Computed values

Formula  Space group  System  Theory  Result  measured
B19 TiPd  Pmma  +4.5% uniaxial strain along [010]  DFT (PBE)  density of states within about 0.2 eV of the Fermi level 1.443 states/eV per atom; mean Fermi velocity 2.528 10⁵ m/s; energy relative to the unstrained cell 16.73 meV/atom; uniaxial stress, positive in tension 6.196 GPa  -
PtNiAu2  P2/m  -  DFT (PBEsol)  volume 14.9 Å³ per atom  -
L12 MnPd$_{3}$  -  -  DFT (PBE)  bulk modulus 151 GPa  -
SiO2  P1  -0.5% biaxial strain in the (001) plane  DFT (PBEsol)  mean electron mass 0.58 electron masses  SiO2 (amorphous): electron mass 0.5 m_e (film, tunnelling effective mass, thermally grown thin oxide, Fowler-Nordheim tunnelling)